MoP (space group P-6m2), substrate-free layer, 0.56 nm thick, parallel to the (10-10) plane, 4 atomic layers, unlike faces with the top one P-terminated; RPBE on rescaled r2SCAN geometries; density of states at the Fermi level 0.536 states/(eV atom)
TiN (amorphous), melt-quenched; DFT (PBEsol) (remark: one sample is partly crystalline; a learned potential made the glass); density of states at the Fermi level 0.44 states/(eV atom); energy above the Fm-3m crystal 0.442 eV/atom
NiAl (space group Pm-3m), free-standing 0.91 nm diameter [100] nanowire, 16 atoms per repeat, as Al8Ni8; PBEsol on rescaled r2SCAN geometries (remark: functionals differ widely on its moments); density of states at the Fermi level 0.877 states/(eV atom)
Al (space group Fm-3m), substrate-free layer, 0.8 nm thick, parallel to the (100) plane, 4 atomic layers; RPBE on rescaled r2SCAN geometries; density of states at the Fermi level 0.444 states/(eV atom)
NiSi (space group Pnma), free-standing 0.67 nm thick (010) film, 4 atomic layers, with 3.5 H atoms/nm² adsorbed in an ordered layer on the top face; RPBE on rescaled r2SCAN geometries; density of states at the Fermi level (per atom of the conductor) 0.374 states/(eV atom)
Os (space group P63/mmc), substrate-free layer, 1.19 nm thick, parallel to the (10-10) plane, 10 atomic layers, both faces Os-terminated and cut 0.79 Å above the next layer; PBEsol + non-self-consistent spin-orbit coupling on rescaled r2SCAN geometries (remark: functionals differ widely on its moments); density of states at the Fermi level 0.935 states/(eV atom)
TiAl (space group P4/mmm), randomly placed Ti atoms on Al sites, 2.9 per 100 lattice sites, or 6% of the Al sites; r2SCAN on PBEsol geometries; density of states at the Fermi level 0.84 states/(eV atom)
RuAl (space group Pm-3m), substrate-free layer, 1.12 nm thick, parallel to the (111) plane, 13 atomic layers, both faces Al-terminated, with 6.5 N atoms/nm² adsorbed in an ordered layer on the top face; RPBE on rescaled r2SCAN geometries; density of states at the Fermi level (per atom of the conductor) 0.854 states/(eV atom)